Computed values

SrB2S4 in P21/c, point defect V_S, 4e (0.37, 0.6, 0.83) by r2SCAN with HSE06 band edges (remark: further charges may be stable) -> FWHM at 300 K of the luminescence from hole capture by a centre of charge +1 0.54 eV